Computed values

[HISS] tetragonal Au₅Zn₄Al (space group P4/mmm), (110) slab, slab thickness = 8.9 Å (remark: doubtful: it includes the strain energy of another functional's geometry): surface energy = 0.83 J/m²